Computed values

clean p(2×2)-reconstructed Si(100) surface with asymmetric dimers, band of the Si-Cl stretch of Cl bonded to Si (mixed with the motion of the slab's own bonds; one mode per cell) at the reacting site after the step MoO2Cl2 → MoO2Cl* + Cl*, cell covering 1.2 square nanometres by r2SCAN+rVV10 (remark: not checked against measurements; this method's intensities are noisy on Si and Ge, and weak ones by twofold or more; the product may have lower forms) -> IR intensity per cell with the field normal to the surface 13 km/mol
amorphous SiO2 with 4.1 OH per nm², band of the Si-O stretch of OH bonded to Si (mixed with the motion of the slab's own bonds; 3 modes per cell) at the reacting site before the step O-H* + SiH3(NiPr2) → O-SiH3* + HNiPr2, 1.5 nm² cell by rev-vdW-DF2 (remark: not checked against measurements; one small patch, and a learned potential made the glass) -> IR intensity per cell with the field normal to the surface 170 km/mol